First-principles data

With r²SCAN+rVV10, we obtain for GeIr2Se5 (P2/m) a single-crystal elastic constant C11 of 199 GPa, a single-crystal elastic constant C12 of 56.5 GPa, a single-crystal elastic constant C13 of 14.9 GPa, a single-crystal elastic constant C22 of 189 GPa, a single-crystal elastic constant C23 of 23.4 GPa and a single-crystal elastic constant C33 of 43.9 GPa. With DFT (r2SCAN), we obtain for CuS3O9 (No. 9) a shear modulus of 12.2 GPa, a Young's modulus E of 33.0 GPa, a Poisson's ratio (μ) of 0.35, a ρ_calc of 2.85 g cm⁻³, a bulk modulus of elasticity of 35.8 GPa and a universal anisotropic index of 2.4. With DFT (r2SCAN), we obtain for Sr3Al2Ge4 (No. 12) a DOS at the Fermi level of 0.019 per eV per atom. Calculations on CuAu5Ge (No. 15) with DFT (r2SCAN) yield an average QTAIM atomic volume of Cu of 11.7 Å^3, an average QTAIM atomic volume of Au of 19.3 Å^3 and an average QTAIM atomic volume of Ge of 13.8 Å^3. Calculations on VPdPt2 (No. 139) with DFT (r2SCAN) yield a reflectance at a wavelength of 450 nm of 67 %, a reflectance at a wavelength of 550 nm of 63 %, a reflectance at a wavelength of 633 nm of 63 % and a reflectance at a wavelength of 650 nm of 63 %. Calculations on Cu2ZnAl (No. 25) with DFT (r2SCAN) yield a V_zz(Zn) of 0.36 ×10²¹ V/m², a (V_xx − V_yy)/V_zz at the Zn site of 0.88, a magnitude of the Zn quadrupole coupling constant of 1.07 MHz, a highest pure quadrupole resonance frequency of zinc of 0.289 MHz, a V_zz(Al) of 0.21 ×10²¹ V/m² and a (V_xx − V_yy)/V_zz at the Al site of 0.54. Calculations on Ti3Cr2Si3 (P63/mcm) with DFT (r2SCAN) yield a single-crystal elastic constant C11 of 308 GPa, a single-crystal elastic constant C12 of 136 GPa, a single-crystal elastic constant C13 of 16.4 GPa, a single-crystal elastic constant C33 of 377 GPa and a single-crystal elastic constant C44 of 84.8 GPa. With hybrid DFT (HSE06), we obtain for Ba5HfN4F2 (No. 38) a calculated E_g (direct) of 1.78 eV, a calculated energy gap including spin-orbit interaction of 1.74 eV and a calculated E_g^dir (with SOC) of 1.76 eV.